[GGA-PBE] epsilon-Fe2N-type ditungsten carbide, fluorine-on-carbon substitution (site 1 of 2), 1 in 9: lattice constant a = 5.337 Å, lattice constant c = 4.716 Å, mean distance from the doped site to its 6 nearest neighbours = 2.283 Å, change in volume per atom = 2.089 %
[r²SCAN] tetragonal CGeS4 [I-4], indium-on-germanium substitution, 1 in 5: lattice constant a = 5.376 Å, lattice constant c = 8.350 Å, mean distance from the doped site to its 4 nearest neighbours = 2.483 Å, change in volume per atom = 1.754 %
[r²SCAN] orthorhombic C2VW [Pmm2]: lattice constant a = 2.766 Å, lattice constant b = 2.875 Å, lattice constant c = 4.972 Å
[GGA-PBE] AlCTi2 MAX phase, silicon-on-aluminum substitution, 1 in 8: lattice constant a = 3.065 Å, lattice constant c = 13.62 Å, mean distance from the doped site to its 12 nearest neighbours = 2.947 Å, change in volume per atom = -1.016 %
[GGA-PBE] orthorhombic ordered Hf0.5Ti0.5Si2 [Amm2], gallium-on-silicon substitution (site 3 of 4), 5% Ga: lattice constant a = 3.621 Å, lattice constant b = 3.621 Å, lattice constant c = 14.14 Å, mean distance from the doped site to its 8 nearest neighbours = 2.683 Å, change in volume per atom = 0.487 %
[GGA-PBE] Y2C2IBr, Cl substituting for Br in a sheet, 1 in 4: lattice constant a = 3.842 Å, lattice constant b = 7.155 Å, height between the outermost atoms = 6.815 Å, mean distance from the doped site to its 3 nearest neighbours = 2.830 Å, change in area per atom = -0.545 %
[GGA-PBEsol] TiTa6 [R-3]: lattice constant a = 12.26 Å, lattice constant c = 2.821 Å, density = 15.38 g/cm³, mean distance to the nearest neighbour = 2.821 Å, mean distance from Ti to its 8 nearest neighbours = 2.830 Å
[GGA-PBE] Ga3PAsSb [P3m1], Si substituting for Ga (next to 1 As and 3 P), 1 in 12: lattice constant a = 4.137 Å, lattice constant c = 10.05 Å, mean distance from the doped site to its 4 nearest neighbours = 2.402 Å, change in volume per atom = 0.093 %
[r²SCAN] trigonal Mo2Nb [P-3m1], tantalum-on-niobium substitution, 16.7% Ta: lattice constant a = 4.511 Å, lattice constant c = 2.784 Å, mean distance from the doped site to its 8 nearest neighbours = 2.777 Å, change in volume per atom = 0.108 %
[r²SCAN] monoclinic C2SiTi [Cm], phosphorus-on-carbon substitution (site 8 of 8), 1 in 24: lattice constant a = 5.552 Å, lattice constant b = 3.205 Å, lattice constant c = 21.54 Å, mean distance from the doped site to its 4 nearest neighbours = 2.328 Å, change in volume per atom = 2.067 %
[r²SCAN] Ge7Si5 [R3]: lattice constant a = 6.789 Å, lattice constant c = 19.43 Å
[r2SCAN+rVV10] MgSn4GeO6 [Pmm2]: lattice constant a = 3.798 Å, lattice constant b = 11.10 Å, lattice constant c = 4.711 Å
[GGA-PBEsol] ZrTi2N3 [I4/mmm], Hf substituting for Zr, 1 in 5: lattice constant a = 3.076 Å, lattice constant c = 13.00 Å, mean distance from the doped site to its 6 nearest neighbours = 2.164 Å, change in volume per atom = -0.318 %
[PBE+D3(BJ)] TaW3S6Te2 [P3m1]: lattice constant a = 3.231 Å, lattice constant c = 25.29 Å
[GGA-PBE] trigonal AlAsIn2P2 [P3m1]: lattice constant a = 4.161 Å, lattice constant c = 10.18 Å, density = 4.282 g/cm³, mean distance to the nearest neighbour = 2.493 Å, shortest distance between two atoms = 2.374 Å
[GGA-PBE] rhombohedral Al6Zn [R-3m], silicon-on-aluminum substitution (site 1 of 3), 1 in 24: lattice constant a = 2.858 Å, lattice constant c = 48.19 Å, mean distance from the doped site to its 12 nearest neighbours = 2.829 Å, change in volume per atom = -0.422 %
[r²SCAN] hexagonal diamond silicon [P63/mmc], boron at a substitutional site, 1 in 36: lattice constant a = 3.792 Å, lattice constant c = 6.298 Å, mean distance from the doped site to its 4 nearest neighbours = 2.077 Å, change in volume per atom = -2.539 %
[r²SCAN] monoclinic IrPd2PtSi4 [Pm]: lattice constant a = 5.533 Å, lattice constant b = 3.520 Å, lattice constant c = 6.043 Å
[GGA-PBE] EuGe2-type CaSi2 [P-3m1], Al substituting for Si, 1 in 18: lattice constant a = 3.916 Å, lattice constant c = 4.925 Å, mean distance from the doped site to its 3 nearest neighbours = 2.450 Å, change in volume per atom = 1.042 %
[GGA-PBEsol] trigonal GaIn2P2Sb [P3m1], magnesium-on-indium substitution (next to 3 P and 1 Sb), 25% Mg: lattice constant a = 4.120 Å, lattice constant c = 10.62 Å, mean distance from the doped site to its 4 nearest neighbours = 2.588 Å, change in volume per atom = -1.549 %
[GGA-PBE] Fe3CoNi2 [C2/m]: lattice constant a = 7.842 Å, lattice constant b = 3.612 Å, lattice constant c = 5.004 Å, density = 8.415 g/cm³, mean distance to the nearest neighbour = 2.495 Å, β of the conventional cell = 106.8 °
[GGA-PBEsol] monoclinic Al2GaInO6 [Cm]: lattice constant a = 12.44 Å, lattice constant b = 3.086 Å, lattice constant c = 5.843 Å, density = 5.072 g/cm³, mean distance to the nearest neighbour = 1.828 Å, mean distance from In to its 6 nearest neighbours = 2.149 Å
[GGA-PBE] hexagonal Hf3Sb [P63/mmc]: lattice constant a = 6.222 Å, lattice constant c = 5.148 Å, density = 12.65 g/cm³, mean distance to the nearest neighbour = 3.083 Å, shortest distance between two atoms = 3.074 Å [lab value: Hf3Sb (Fe3P type, I-4): density 12.37 g/cm³ (X-ray density, X-ray powder diffraction)]
[GGA-PBE] SrFe2As2 [I4/mmm] (remark: doubtful): lattice constant a = 3.976 Å, lattice constant c = 11.64 Å, density = 6.304 g/cm³, mean distance to the nearest neighbour = 2.517 Å, mean distance from Sr to its 22 nearest neighbours = 3.574 Å [lab value: a = 3.929, c = 12.317 Å (ThCr2Si2 type, single crystal, 250 K, single-crystal x-ray diffraction), density 6.098 g/cm³ (ThCr2Si2 type, single crystal, 250 K, single-crystal x-ray diffraction)]
[GGA-PBEsol] tetragonal silver oxide (Ag2O) [P42/nnm], under +1.5% of biaxial strain in the (001) plane: lattice constant a = 4.786 Å, lattice constant c = 4.575 Å
[GGA-PBE] orthorhombic Al7As4GaP4 [Pmm2], germanium-on-arsenic substitution (next to 4 Al), 25% Ge: lattice constant a = 7.866 Å, lattice constant b = 7.872 Å, lattice constant c = 5.761 Å, mean distance from the doped site to its 4 nearest neighbours = 2.491 Å, change in volume per atom = 0.563 %
[r²SCAN] rhombohedral ordered Sc0.75Al0.25N [R-3m], lead-on-scandium substitution (site 1 of 2), 1 in 12: lattice constant a = 3.121 Å, lattice constant c = 30.63 Å, mean distance from the doped site to its 6 nearest neighbours = 2.292 Å, change in volume per atom = 1.613 %
[GGA-PBEsol] cubic Fe2PbRu [Fm-3m]: lattice constant a = 6.145 Å, density = 12.02 g/cm³, mean distance to the nearest neighbour = 2.661 Å, shortest distance between two atoms = 2.661 Å
[GGA-PBEsol] wurtzite silicon carbide, phosphorus-on-carbon substitution, 1 in 18: lattice constant a = 3.121 Å, lattice constant c = 5.094 Å, mean distance from the doped site to its 4 nearest neighbours = 2.167 Å, change in volume per atom = 3.332 %
[GGA-PBE] trigonal ordered Ga0.5In0.5Sb [P3m1]: lattice constant a = 4.533 Å, lattice constant c = 7.475 Å
[GGA-PBE] corundum-type indium oxide [R-3c]: lattice constant a = 5.578 Å, lattice constant c = 14.75 Å, density = 6.959 g/cm³, mean distance to the nearest neighbour = 2.156 Å, shortest distance between two atoms = 2.156 Å [lab value: a = 5.487, c = 14.51 Å (α, corundum), density 7.311 g/cm³ (hexagonal)]
[GGA-PBE] monoclinic Ag3AuCu8Sn4 [Cm], platinum-on-silver substitution (next to 1 Ag, 7 Cu and 4 Sn), 1 in 6: lattice constant a = 11.51 Å, lattice constant b = 8.921 Å, lattice constant c = 5.804 Å, mean distance from the doped site to its 12 nearest neighbours = 2.816 Å, change in volume per atom = -0.718 %